First-principles data

According to DFT (LDA), Al4P2AsSb [Amm2] has a directionally averaged hole effective mass (harmonic mean) of 0.262 m_e. At the N12 level, CuAl2AsS2 [I-4m2] shows a directionally averaged hole effective mass (harmonic mean) of 0.528 m_e, a modulus of rigidity (Hill average) of 37.89 GPa, a Hill Young's modulus E$_H$ of 98.56 GPa, a C11 of 150.1 GPa and a C12 of 36.55 GPa. According to MS-B86bl, LiZnAs [P63mc] has a directionally averaged hole effective mass (harmonic mean) of 0.147 m_e. At the TASK level, HfSnS4 [I-4] shows a directionally averaged hole effective mass (harmonic mean) of 1.386 m_e. At the optB88-vdW level, tetragonal TlMgRbF$_4$ [I4mm] shows a directionally averaged hole effective mass (harmonic mean) of 1.234 m_e. According to MS0, tetragonal cesium rubidium calcium antimonide CsRbCa₂Sb₂ [P4mm] (remark: doubtful) has a directionally averaged hole effective mass (harmonic mean) of 2.567 m_e. At the DFT-PBEsol level, Ba2ZnO3 [Cmc21] shows a directionally averaged hole effective mass (harmonic mean) of 1.203 m_e, a modulus of rigidity (Hill average) of 26.09 GPa, a Hill Young's modulus E$_H$ of 69.01 GPa, a Hill-averaged Poisson ratio of 0.323 and an aggregate compressional wave velocity V$_P$ of 4.056 km/s. According to vdW-DF2, Sr2LaFeO6 [Fm-3m] (remark: not the ground state; doubtful: the gap is so narrow that the bands may be inverted) has a directionally averaged hole effective mass (harmonic mean) of 1.789 m_e. According to optB88-vdW, hexagonal LiICl$_2$ [P6$_3$/mmc] has a directionally averaged hole effective mass (harmonic mean) of 0.933 m_e. According to DFT-PBEsol, tetragonal VZnAgO$_4$ [I$\bar{4}$] (remark: doubtful) has a directionally averaged hole effective mass (harmonic mean) of 5.122 m_e. According to r2SCAN-L, tetragonal LuSi$_2$TaO$_8$ [I$\bar{4}$] has a directionally averaged hole effective mass (harmonic mean) of 1.669 m_e. According to DFT-r2SCAN, trigonal Cd$_7$MgS$_8$ [P3m1] has a directionally averaged hole effective mass (harmonic mean) of 0.479 m_e. At the LDA (VWN) level, cubic ScNaCs$_2$H$_6$ [Fm$\bar{3}$m] shows a directionally averaged hole effective mass (harmonic mean) of 1.401 m_e. At the DFT-PBEsol level, monoclinic GaIn$_3$TeS$_3$ [Pm] shows a directionally averaged hole effective mass (harmonic mean) of 0.695 m_e, a modulus of rigidity (Hill average) of 21.55 GPa, a Hill Young's modulus E$_H$ of 53.55 GPa, a Hill-averaged Poisson ratio of 0.243 and an aggregate compressional wave velocity V$_P$ of 3.415 km/s. According to DFT-HSE06, orthorhombic CdRbKFCl$_3$ [Imm2] (remark: doubtful) has a directionally averaged hole effective mass (harmonic mean) of 1.705 m_e. According to DFT-PBEsol, tetragonal InAsO$_4$ [I4$_1$/amd] has a directionally averaged hole effective mass (harmonic mean) of 2.652 m_e, a modulus of rigidity (Hill average) of 54.66 GPa, a Hill Young's modulus E$_H$ of 145.0 GPa, a C11 of 209.5 GPa and a C12 of 51.73 GPa.